Calculated properties

monoclinic Bi2Sb2Se3Te2S (space group Pm) | revPBE+D3(BJ) (remark: doubtful: it includes the strain energy of another functional's geometry) | enthalpy of mixing ΔH_mix from the Pm end members Bi2Sb2Se3Te3 and Bi2Sb2Se3S3: -16.39 meV per atom